[PBEsol] platinum dialuminide (PtAl2) (space group Fm-3m), C1 (fluorite) structure, balanced biaxial tensile strain in (100), out-of-plane lattice spacing relaxed: mean in-plane Cauchy stress at a biaxial strain of 0.8% = 1.25 GPa, mean in-plane Cauchy stress at a biaxial strain of 2% = 3.16 GPa, mean in-plane Cauchy stress at a biaxial strain of 4% = 6.57 GPa, mean in-plane Cauchy stress at a biaxial strain of 6% = 9.99 GPa, mean in-plane Cauchy stress at a biaxial strain of 8% = 13.0 GPa, mean in-plane Cauchy stress at a biaxial strain of 10% = 15.7 GPa
[r2SCAN] niobium nitride (NbN) (space group Fm-3m), (100) equi-biaxial tensile straining with free Poisson relaxation perpendicular to the plane (remark: in r2SCAN the structure is unstable, or nearly so, even before it's strained): mean in-plane Cauchy stress at a biaxial strain of 0.8% = 5.89 GPa, mean in-plane Cauchy stress at a biaxial strain of 2% = 13.3 GPa, mean in-plane Cauchy stress at a biaxial strain of 4% = 23.2 GPa, mean in-plane Cauchy stress at a biaxial strain of 6% = 30.4 GPa, mean in-plane Cauchy stress at a biaxial strain of 8% = 35.0 GPa, mean in-plane Cauchy stress at a biaxial strain of 10% = 37.9 GPa
[RPBE] titanium aluminide (TiAl) (space group P4/mmm), CuAu-type (L1_0), balanced biaxial tension within (110), zero stress normal to the plane (remark: past the first instability in r2SCAN): mean in-plane Cauchy stress at a biaxial strain of 6% = 10.5 GPa, mean in-plane Cauchy stress at a biaxial strain of 8% = 13.1 GPa, mean in-plane Cauchy stress at a biaxial strain of 10% = 15.2 GPa, mean in-plane Cauchy stress at a biaxial strain of 12% = 16.8 GPa, mean in-plane Cauchy stress at a biaxial strain of 14% = 18.1 GPa, mean in-plane Cauchy stress at a biaxial strain of 16% = 18.9 GPa